Computed values

crystal; theory; central-atom-to-ligand Pd-P distance [Å]; q(Pd) of the central atom, IAO [e]; atoms-in-molecules (AIM) charge of the central Pd atom [e]
gaseous Pd(PMe3)2; PBE0-D3(BJ); 2.260; -0.39; -0.37